With rev-vdW-DF2, we obtain for hexagonal Mo3 S2 Se6 Sn1 (P-6m2) a volume of 20.9 Å³ per atom.